Simulation summary

## 4-layer GaSe slab stacked AbbA BaaB AccA CaaC from bottom to top, sites lettered from the bottom, anions in capitals
r2SCAN+rVV10 results
remark: not checked against measurements
avg. ESP at layer 2 atoms minus avg. ESP at layer 1 atoms (bottom-up numbering): 8.3 mV
charge transfer (CT) in electrons from lower layer 1 to upper layer 2: -0.07 ×10¹² cm⁻²
avg. ESP at layer 3 atoms minus avg. ESP at layer 2 atoms (bottom-up numbering): -18.7 mV
charge transfer (CT) in electrons from lower layer 2 to upper layer 3: 0.65 ×10¹² cm⁻²
avg. ESP at layer 4 atoms minus avg. ESP at layer 3 atoms (bottom-up numbering): -7.4 mV
charge transfer (CT) in electrons from lower layer 3 to upper layer 4: 0.04 ×10¹² cm⁻²

## GaS multilayer of 4 layers with stacking sequence AbbA, CaaC, AbbA, BaaB, sites lettered from the bottom, anions in capitals
rev-vdW-DF2 with spin-orbit coupling results
remark: not checked against measurements
avg. ESP at layer 2 atoms minus avg. ESP at layer 1 atoms (bottom-up numbering): 22.9 mV
avg. ESP at layer 3 atoms minus avg. ESP at layer 2 atoms (bottom-up numbering): -16.0 mV
avg. ESP at layer 4 atoms minus avg. ESP at layer 3 atoms (bottom-up numbering): -7.1 mV

## 5L-MoSe₂ in the AbA/BcB/AbA/CaC/AbA stacking configuration, sites lettered from the bottom, anions in capitals
rev-vdW-DF2 with spin-orbit coupling results
remark: not checked against measurements
avg. ESP at layer 2 atoms minus avg. ESP at layer 1 atoms (bottom-up numbering): -40.9 mV
avg. ESP at layer 3 atoms minus avg. ESP at layer 2 atoms (bottom-up numbering): 52.1 mV
avg. ESP at layer 4 atoms minus avg. ESP at layer 3 atoms (bottom-up numbering): 52.7 mV
avg. ESP at layer 5 atoms minus avg. ESP at layer 4 atoms (bottom-up numbering): -61.2 mV

## 4-layer stack of WSi2N4 in AbBcBbA BcCaCcB CaAbAaC BcCaCcB stacking, sites lettered from the bottom, anions in capitals
rev-vdW-DF2 results
remark: not checked against measurements
avg. ESP at layer 2 atoms minus avg. ESP at layer 1 atoms (bottom-up numbering): 140.5 mV
avg. ESP at layer 3 atoms minus avg. ESP at layer 2 atoms (bottom-up numbering): 136.3 mV
avg. ESP at layer 4 atoms minus avg. ESP at layer 3 atoms (bottom-up numbering): -137.2 mV